First-principles data

Lu₃Si₅/silicon (111) interface, with segregated O by DFT (r2SCAN) → interfacial energy γ -1.41 J m⁻²
TaRu/3C-SiC (100) interface by DFT (r2SCAN) → interfacial energy γ 0.38 J m⁻²